When a disordered solid solution of CrxTi1−xN (x = 0.5) (space group Fm-3m, No. 225) is calculated with DFT (r2SCAN), the mean abs. μ_spin in Cr spheres is 2.28 μB and the mean abs. μ_spin in Ti spheres is 0.17 μB.

We ran r²SCAN+U on a disordered solid solution of NiMgV2O7 (space group P21/c, No. 14) and found that its mean abs. μ_spin in Ni spheres is 1.69 μB.

We ran r²SCAN+U on a disordered solid solution of Sr3V0.5Mn1.5O7 (space group I4/mmm, No. 139) and found that its mean abs. μ_spin in Mn spheres is 2.69 μB.

We ran DFT (r2SCAN) on a disordered solid solution of CaxCe1−xRh2 (x = 0.25) (space group Fd-3m, No. 227) and found that its mean abs. μ_spin in Ce spheres is 0.70 μB.

We ran r²SCAN+U on a disordered solid solution of Ni1.833Zn1.167V2O8 (space group Cmce, No. 64) and found that its mean abs. μ_spin in Ni spheres is 1.68 μB.

We ran DFT (r2SCAN) on a disordered solid solution of MnxIn1−xPd3 (x = 0.75) (space group I4/mmm, No. 139) and found that its mean abs. μ_spin in Mn spheres is 4.20 μB and its mean abs. μ_spin in Pd spheres is 0.10 μB.

We ran r²SCAN+U on a random alloy of V0.5Al1.5O3 (space group R-3c) and found that its mean abs. μ_spin in V spheres is 1.48 μB.

When a disordered solid solution of In2V0.125Ti0.875O5 (space group Pnma, No. 62) is calculated with r²SCAN+U, the mean abs. μ_spin in V spheres is 0.74 μB.

When a disordered solid solution of Cu2Cd0.5Mn0.5GeS4 (space group Pmn21, No. 31) is calculated with DFT (r2SCAN), the mean abs. μ_spin in Mn spheres is 4.17 μB.

When a random alloy of Y0.25Gd0.75TiO3 (space group Pnma) is calculated with r²SCAN+U, the mean abs. μ_spin in Gd spheres is 6.82 μB and the mean abs. μ_spin in Ti spheres is 0.67 μB.

When a disordered solid solution of (LuxGd1−x)2O3 (x = 0.75) (space group Ia-3, No. 206) is calculated with DFT (r2SCAN), the mean abs. μ_spin in Gd spheres is 6.84 μB.

When a disordered solid solution of Sr2V0.75Sn0.25O4 (space group I4/mmm, No. 139) is calculated with r²SCAN+U, the mean abs. μ_spin in V spheres is 0.78 μB.

When a random alloy of Zn0.125Cu0.875WO4 (space group P2/c) is calculated with DFT (r2SCAN) (remark: The cell didn't keep the structure that is given, since it was strained by 7%, so its values are those of a distorted form), the mean abs. μ_spin in Cu spheres is 0.68 μB.

We ran DFT (r2SCAN) on a disordered solid solution of Ni1.5Cu1.5Pt (space group Pm-3m, No. 221) and found that its mean abs. μ_spin in Ni spheres is 0.85 μB and its mean abs. μ_spin in Pt spheres is 0.20 μB.

When a disordered solid solution of CaVxTi1−xO3 (x = 0.5) (space group Pnma, No. 62) is calculated with r²SCAN+U, the mean abs. μ_spin in V spheres is 0.76 μB.

We ran r²SCAN+U on a disordered solid solution of VxGe1−xO2 (x = 0.125) (space group P42/mnm, No. 136) and found that its mean abs. μ_spin in V spheres is 0.82 μB.

When a disordered solid solution of NiWxMo1−xO4 (x = 0.25) (space group P2/c, No. 13) is calculated with r²SCAN+U, the mean abs. μ_spin in Ni spheres is 1.69 μB.

When a disordered solid solution of Ni1−xPdx (x = 0.254) (space group Fm-3m, No. 225) is calculated with DFT (r2SCAN), the mean abs. μ_spin in Ni spheres is 0.89 μB and the mean abs. μ_spin in Pd spheres is 0.26 μB.

We ran r²SCAN+rVV10 on a disordered solid solution of Bi2Ge0.75Mn0.25Te4 (space group R-3m, No. 166) and found that its mean abs. μ_spin in Mn spheres is 4.45 μB.

When a disordered solid solution of CaxSr1−xNi4O8 (x = 0.4) (space group R-3m, No. 166) is calculated with r²SCAN+U, the mean abs. μ_spin in Ni spheres is 0.43 μB.

When a disordered solid solution of SnxNb1−xSe2 (x = 0.857) (space group P-3m1, No. 164) is calculated with r²SCAN+rVV10, the mean abs. μ_spin in Nb spheres is 0.23 μB.

When a disordered solid solution of LaCuxAl1−xO3 (x = 0.125) (space group R-3c, No. 167) is calculated with DFT (r2SCAN), the mean abs. μ_spin in Cu spheres is 0.98 μB.

We ran DFT (r2SCAN) on a random alloy of Si0.867Tc0.133C (space group F-43m) and found that its mean abs. μ_spin in Tc spheres is 0.62 μB.

When a disordered solid solution of V5SSe3 (space group I4/m, No. 87) is calculated with DFT (r2SCAN) (remark: The cell didn't keep the structure that is given, since the atoms of one kind of site moved 0.16 Å together, so its values are those of a distorted form), the mean abs. μ_spin in V spheres is 1.87 μB.

When a disordered solid solution of BaNbxSn1−xO3 (x = 0.25) (space group Pm-3m, No. 221) is calculated with DFT (r2SCAN), the mean abs. μ_spin in Nb spheres is 0.35 μB.

We ran DFT (r2SCAN) on a disordered solid solution of MnxZr1−xPt3 (x = 0.75) (space group Pm-3m, No. 221) and found that its mean abs. μ_spin in Mn spheres is 4.12 μB and its mean abs. μ_spin in Pt spheres is 0.17 μB.

We ran r²SCAN+U on a disordered solid solution of VxCr1−xO2 (x = 0.5) (space group Cmmm, No. 65) (remark: The cell didn't keep the structure that is given, since the atoms of one kind of site moved 0.22 Å together, so its values are those of a distorted form) and found that its mean abs. μ_spin in Cr spheres is 2.28 μB and its mean abs. μ_spin in V spheres is 0.28 μB.

We ran DFT (r2SCAN) on a disordered solid solution of Al3FeC3 (space group R-3m, No. 166) and found that its mean abs. μ_spin in Fe spheres is 2.85 μB.

When a disordered solid solution of PbxV1−xO (x = 0.625) (space group P4/nmm, No. 129) is calculated with r²SCAN+rVV10 (remark: The cell didn't keep the structure that is given, since its atoms moved up to 1.7 Å from their sites, so its values are those of a distorted form), the mean abs. μ_spin in V spheres is 1.55 μB.

We ran r²SCAN+rVV10 on a disordered solid solution of CdxFe1−xSe (x = 0.625) (space group P63mc, No. 186) and found that its mean abs. μ_spin in Fe spheres is 3.33 μB.

We ran r²SCAN+U on a random alloy of MgV1.5Al0.5O4 (space group I41/a) and found that its mean abs. μ_spin in V spheres is 1.51 μB.

When a disordered solid solution of GdVxCr1−xO3 (x = 0.5) (space group Pnma, No. 62) is calculated with r²SCAN+U, the mean abs. μ_spin in Gd spheres is 6.84 μB, the mean abs. μ_spin in Cr spheres is 2.42 μB and the mean abs. μ_spin in V spheres is 1.50 μB.